Calculated properties

With GGA-PBEsol, we obtain for Co2PtNiAlSi (I212121) (-1.5% biaxial strain in the (100) plane) an average volume per atom of 13.1 Å3/atom.
With DFT-LDA, we obtain for monoclinic K2 Mg1 S1 Te2 Zn1 (Cm, monoclinic) (remark: doubtful) an orientationally averaged effective hole mass (harmonic average) of 0.461 mₑ.
With RS-DDH, we obtain for tilasite (CaMgAsO4F) (P = 12 GPa) a computed E_g of 8.49 eV.
Calculations on tetragonal Cu1 Rh1 Si2 Zr1 (I-4m2, tetragonal) with r2SCAN meta-GGA yield a unit-cell parameter a of 3.774 Å, a unit-cell edge length c of 10.33 Å, a theoretical density of 7.082 g/cc and an avg. NN distance r_NN of 2.451 Å.
Calculations on tetragonal potassium azide (I4/mcm, tetragonal) (ε_[100] = -1%, uniaxial) with DFT-LDA yield an energy relative to the unstrained structure of 0.237 meV per atom and a stress along the uniaxial loading direction (positive for tension) of -0.515 GPa.
With HSE06 hybrid DFT, we obtain for orthorhombic B2 Ni1 Y1 (Amm2, orthorhombic) a transverse elastic wave velocity in the polycrystal of 3.514 km s⁻¹ and a Debye temperature Θ_D from the average sound velocity of 489.6 K.
Calculations on tetragonal Ge1 Hg1 In2 Sr1 (I4mm, tetragonal) ((110) biaxial strain, ε = -1.6%) with r2SCAN meta-GGA yield a density of electronic states g(E) within roughly 0.2 eV on either side of the Fermi level of 0.280 states/eV per atom, an energy relative to the unstrained structure of 2.241 meV per atom and a mean in-plane stress σ_∥ (positive = tensile) of -0.992 GPa.
Calculations on Zr5Zn (P-62m) with OFR2 yield a heat of formation of -0.02 eV atom⁻¹.
With BEEF-vdW, we obtain for CuAlSn2O6 (R3) an average volume per atom of 11.4 Å3/atom.
Calculations on orthorhombic Mo1 W3 Zr6 (Amm2, orthorhombic) with r2SCAN meta-GGA yield a density of electronic states g(E) within roughly 0.2 eV on either side of the Fermi level of 1.373 states/eV per atom.
Calculations on In3Al2PAs4 (R3m) with GGA-PBEsol yield an orientationally averaged effective hole mass (harmonic average) of 0.100 mₑ, a modulus of rigidity (Hill average) of 32.07 GPa, an aggregate Young's modulus Y (VRH) of 82.39 GPa, an elastic tensor component C11 of 112.5 GPa and an elastic tensor component C12 of 42.08 GPa.
Calculations on monoclinic Hg1 O1 Se1 Y1 (C2, monoclinic) with TM (remark: doubtful) yield an orientationally averaged effective hole mass (harmonic average) of 0.761 mₑ.